DFT results

La2Li3AlGe4 [P-4m2] (on the lattice of La2Li3AlSn4) was studied in SCAN+rVV10, where its DOS within ~0.2 eV of EF equals 0.128 states/eV per atom.
Cu1 Ga1 Ni1 Ti1 [F-43m, cubic] was studied in PET-OMat-S (machine-learned potential) (remark: without LO-TO splitting), where its top zone-centre optical mode equals 253 cm^-1.
Within r2SCAN+SOC, B2 Os3 Y1 [P6/mmm, hexagonal] is found to have a formation energy of -0.4 eV atom⁻¹.
Within MGGAC, Rb2PdH6 [Fm-3m] (+1% biaxial strain in the (001) plane, other dimensions held) (remark: doubtful) is found to have an average electron effective mass of 0.73 m_0.
Within r2SCAN, Ag1 Cu3 V6 [Amm2, orthorhombic] (-1% biaxial strain parallel to (100)) is found to have an a-axis length of 4.335 Å, a lattice constant b of 4.258 Å, a c-axis lattice parameter of 14.08 Å, a crystal density of 7.720 g/cm³, a mean nearest-neighbour distance of 2.526 Å and a minimum first-shell coordination distance d_min of Ag of 2.529 Å.
Within PBEsol, Ta2W4Mo [R-3m] (+1.2% uniaxial strain along [0001]) is found to have a volume per atom of 16 Å^3/atom.
Within PBEsol, Ca2 Pd2 Zn1 [Immm, orthorhombic] is found to have a DOS within ~0.2 eV of EF of 0.410 states/eV per atom, a Hill shear modulus of 29.97 GPa, a modulus of elasticity (Hill average) of 78.79 GPa, a ν_VRH of 0.314, a longitudinal wave velocity of the polycrystalline aggregate of 4.387 km s⁻¹ and a S-wave velocity of the polycrystalline material of 2.283 km s⁻¹.
Within PBEsol, Ag3 Fr4 Na1 S4 [C2/m, monoclinic] (under an applied pressure of 2 GPa) is found to have a hole effective mass mh* harmonically averaged over directions of 0.986 m_0.
Fe1 Ti2 V3 [R-3m, rhombohedral] was studied in HSE06, where its bulk modulus K equals 195 GPa.
Within PBEsol, Cd5 Mn1 Pt6 [Immm, orthorhombic] is found to have a formation energy of -0.3 eV atom⁻¹.
Pb6 S2 Se1 Te3 [C2/m, monoclinic] was studied in r2SCAN (remark: doubtful), where its hole effective mass mh* harmonically averaged over directions equals 0.136 m_0.
Ag1 Br1 O2 Sr2 [R-3m, rhombohedral] was studied in SCAN, where its calculated minimum direct energy gap equals 3.416 eV.